* SnAg₇ (space group #225), neutral Ag self-interstitial (Agᵢ), 32-atom cell, Sn-rich: DFT (LDA) (remark: doubtful: it includes the strain energy of another functional's geometry) E_form 2.21 eV
* WNiO₄ (space group #13), Na substitutional on W (Na_{W}), 1 in 4: DFT-r2SCAN (remark: not the ground state) M_tot per cell 5 Bohr magnetons, largest single-site spin moment (m_max) 0.989 Bohr magnetons
* La₃CSb(101̄0) slab (space group #194), 6.0 Å film: DFT-HSE06 work function φ 2.89 eV
* Al₁₂Mo₂Nb (space group #8): SevenNet-l3i5 (machine-learned potential) Voigt–Reuss–Hill shear modulus 38.34 GPa, Hill-averaged Young's modulus 102.6 GPa, maximum zone-centre vibrational frequency of the computational cell 373.5 cm-1, MoAl₄–NbAl₄ mixing energy (Cm endmembers as reference) 4.108 meV/atom, polycrystalline Poisson's ratio ν (Hill average) 0.338, longitudinal sound velocity v_l (polycrystalline) 6.166 km s⁻¹
* Ge3Si (space group Pmc21), neutral Ge vacancy (site 2 of 3), 32-atom cell: DFT-HSE06 (remark: doubtful: a label or description may not fit the structure that was computed) theoretical largest gap near E_F 0.218 eV, theoretical occupied-unoccupied gap 0.000 eV
* Mn₃Ta₂Ge (space group #166), neutral Ge monovacancy (V_{Ge}), 24-atom cell: DFT-r2SCAN average outward breathing displacement of the defect's nearest neighbours -0.138 angstrom, max. displacement of host atoms 0.165 angstrom
* ordered Sn₀.₃₇₅Ge₀.₆₂₅ (space group #8), neutral Ge monovacancy (V_{Ge}) (site 2 of 5), 32-atom cell, Ge-rich: PET-OMat-S (machine-learned potential) E_form 1.46 eV
* Au4Ga3 (space group Fmm2): DFT-PBEsol electronic density of states near the Fermi level (within about 0.4 eV) 0.379 states/eV per atom
* LiBC (space group P-6m2): DFT-HSE06 atomic volume 7.6 Å^3/atom
* Sn₃S₄Se₂ (space group #12), two-dimensional crystal, 1 layer: r²SCAN+D3(BJ) formation energy per atom -0.46 eV/atom
* Ba2ScAsO6 (space group Fm-3m), S substituting for O, 1 in 24: DFT-r2SCAN ⟨d⟩ from the doped site to its 2 NNs 2.262 angstrom, ΔV/V (per-atom volumes) 3.547 %
* LuLiSeS (space group #1): DFT-HSE06 theoretical band-gap energy 2.65 eV
* Ti₂CaO₄ (space group #63), Mg substitutional on Ti (Mg_{Ti}), 1 in 12: DFT-HSE06 electronic density of states near the Fermi level (within about 0.4 eV) 0.041 states/eV per atom
* Pt₂Ir (space group #164), Ru substitutional on Ir (Ru_{Ir}), 1 in 9: SCAN+rVV10 electronic density of states near the Fermi level (within about 0.4 eV) 1.280 states/eV per atom
* Sn₂Cu(111) slab (space group #225), 18.5 Å film: DFT (LDA) electronic density of states near the Fermi level (within about 0.2 eV) 0.440 states/eV per atom
* PdIn4 (space group P4/nbm): DFT-r2SCAN (remark: doubtful: it includes the strain energy of another functional's geometry) formation energy per atom -0.25 eV/atom
* Fe₄Mn(0001) slab (space group #166), 4.0 Å film: DFT-HSE06 magnetization M 3.16 μB per atom
* PbSnTe2 (space group R3m), (11-20) surface, 6.6 Å film: DFT-r2SCAN surface energy per unit area 0.29 J/m2
* InAg₅ (space group #160), Hg substitutional on In (Hg_{In}), 1 in 4: PET-MAD-S 1.6 (machine-learned potential) energy of substitution -0.03 eV
* PbTe3 (space group P4/nmm), Bi substituting for Pb, 1 in 8: PET-OMat-S (machine-learned potential) energy of substitution 0.50 eV
* Ag₇Au₃ (space group #12): MACE-MPA-0 (machine-learned potential) (remark: without LO-TO splitting) ω_max(Γ) 143 cm-1
* ordered AlP₀.₄Sb₀.₆ (space group #44): DFT-HSE06 theoretical largest gap near E_F 1.034 eV, theoretical occupied-unoccupied gap 1.034 eV
* HfTiB4 (space group I-4m2), (100) surface, 4.8 Å film: SCAN+rVV10 (remark: doubtful: it includes the strain energy of another functional's geometry) surface energy per unit area 4.08 J/m2
* NiPtGe₂(010) slab (space group #11), 3.6 Å film: PBEsol+DMFT maximum long-time d-shell magnetic moment in the paramagnetic phase 0.086 Bohr magnetons, maximum instantaneous local moment of a d shell 0.998 Bohr magnetons, QP mass enhancement 1.139